Compound & System & Functional & Remark & Result \\
\hline
OH-terminated α-quartz SiO$_{2}$(0001) (geminal silanols, 9.7 OH/nm²) & etch step (*O)2SiCl2 + HCl(g) → (*O)SiCl3 + *OH (HCl breaking the Si-O back bond), in-plane cell area of 1.44 nm² & HSE06-D3(BJ)//r2SCAN+rVV10 with a ωB97M-V cluster correction & not checked against measurements & binding energy of the reactant to the surface (negative if bound) -0.26 eV; reaction energy ΔE$_{r}$ (product relative to isolated reactants) 0.96 eV \\
trisilylamine adsorbed on bare bixbyite Y2O3(111) & coverage 0.52 per nm², reacted: split into Si2NH6 (on Y) and SiH3 (on O), 1 Si-N bond opened & HSE06-D3//r2SCAN+rVV10 & not checked against measurements; other products may be lower & energy of reactive adsorption from the gas phase, negative for exothermic adsorption -3.03 eV \\
amorphous indium gallium zinc oxide with an atomic ratio of In:Ga:Zn = 1:4:1 & In atom (with a share of the trapped electrons; neighbours O at 2.10, 2.14, 2.25, 2.34 and 2.59 Å; nearest metal Ga at 2.91 Å; 1.86 Å from the defect) at an O vacancy with one H 2.6 Å away (charge -1; as H on metal; the missing O was bonded to 1 In and 2 Ga; the metals nearest to the vacant site are Ga at 1.4 Å, In at 1.9 Å, Ga at 2.1 Å, Zn at 3.1 Å and Ga at 3.4 Å) & LAK on r2SCAN geometries & such values missed their lab check, which had only other elements; a learned potential made the glass; metals trap two of the electrons, and in HSE06 such forms are almost never as stable as charge +1 & indium-115 quadrupolar coupling C_Q -191 MHz; EFG asymmetry parameter η 0.49 \\
[Hg(C$_{2}$H$_{3}$N$_{3}$)$_{2}$(H$_{2}$O)$_{3}$]²⁺ dissolved in water & distorted square pyramidal, singlet, ligand bound by 2 ring N, protonated at ring N ×2; ligand, in any protonation state: 1,2,4-triazole & ωB97M-V/SMD//B3LYP-D4 with no outer waters & a structure keeps a stray imaginary mode & Hg IAO atomic charge 1.42 e; mean intrinsic atomic orbital charge per 1,2,4-triazole ligand 0.27 e; average intrinsic atomic orbital (IAO) charge per coordinated water molecule 0.01 e; most positive IAO partial charge among the hydrogen atoms 0.424 e \\